Simulation summary

Task: estimate the r2SCAN with the coupling to phonons result for Zr6TiN6H2 in R-3m.
Answer: Sommerfeld coefficient γ in r2SCAN 19.08 mJ/(mol K²)

Q: What does r2SCAN give for hexagonal HfSnC₆ in P6₃mc?
A: The volume is 18.6 Å³ per atom.

Q: What does r2SCAN give for trigonal NaScZr₄Co₄Bi₄Te₂ in P3m1?
A: The density is 8.25 g/cm³ and the cohesive energy is 4.42 eV/atom.

Task: estimate the r2SCAN+rVV10 result for orthorhombic ordered LiGa₁.₄Al₀.₆SnSb in Pmm2.
Answer: volume 24.4 Å³ per atom

Q: What does HSE06+D3 give for Na5CuSb2 in Pmma?
A: The volume is 22.5 Å³ per atom.

Task: estimate the PBEsol result for hexagonal Ti₃SiB₄ in P6̄m2.
Answer: density 4.42 g/cm³, energy above competing phases 53 meV/atom and states at Fermi level 0.23 per eV per atom

Task: estimate the r2SCAN+U result for LiCrGe2O6 in R-3.
Answer: net moment 0.00 μB per atom

Task: estimate the r2SCAN result for orthorhombic LaMn₂NTe₂ in Imm2.
Answer: shear modulus 24 GPa and Young's modulus 63 GPa

Q: What does r2SCAN give for the (210) face of monoclinic BeB₂S₄ in Pc?
A: The surface energy is 0.54 J/m².

Task: estimate the a thermal average over PBEsol's bands (fitted to HSE06's) result for delafossite AgAlO₂ in R3̄m (carriers: holes).
Answer: holes' conductivity mass on HSE06's bands 1.284 mₑ

Q: What does vdW-DF-cx give for hexagonal ordered Ta₀.₂₅Nb₀.₇₅S₂ in P6̄m2?
A: The volume is 19.2 Å³ per atom.

Task: estimate the r2SCAN+rVV10 result for the (223̄) face of monoclinic ZnInSbTe in Cc.
Answer: surface energy 0.50 J/m²

Q: What does HSE06 give for monoclinic Al₂Ge₃O₉ in C2/c?
A: The net moment is 0.00 μB per atom.

Q: What does r2SCAN give for SmAcBe2O5 in P21/c?
A: The shear modulus is 77 GPa and the Young's modulus is 196 GPa.

Q: What does r2SCAN give for CdI2-type SiS2 in P-3m1 (gap: HSE06, wavelength: 589, thickness: 500)?
A: The calculated Kane energy of the transition across the least direct gap is 0.00 eV.

Q: What does r2SCAN+rVV10 give for NaCl-type YBi?
A: The density is 7.94 g/cm³, the cohesive energy is 4.59 eV/atom and the states at Fermi level is 0.115 per eV per atom.

Task: estimate the r2SCAN+rVV10 result for orthorhombic Ti₂Nb₄SnTe in Pmmm.
Answer: volume 18.1 Å³ per atom

Task: estimate the r2SCAN result for trigonal SrRu₂O₆ in P3̄1m.
Answer: bulk modulus 104 GPa

Task: estimate the r2SCAN result for In4AsSe in P-3m1 (spin-orbit: if heavy).
Answer: resistivity at 300 K of a square wire 8 nm wide in r2SCAN, with any correction for spin-orbit coupling 45.2 μΩ cm

Task: estimate the r2SCAN result for the (001) face of tetragonal ordered PtHg₀.₂Zn₀.₈ in P4/mmm.
Answer: surface energy 1.05 J/m²

Q: What does r2SCAN give for cubic ErHg₂In in Fm3̄m (remark: 4f moments left out)?
A: The net moment is 0.00 μB per atom.

Q: What does r2SCAN+rVV10 give for tetragonal YThSb₂ in I4₁/amd?
A: The net moment is 0.00 μB per atom.

Task: estimate the HSE06 result for triclinic ordered Cs₀.₅Li₀.₅GaSCl₂ in P1.
Answer: volume 28.3 Å³ per atom

Q: What does r2SCAN+rVV10 give for trigonal Ca₂InS₃ in P3̄m1?
A: The net moment is 0.00 μB per atom.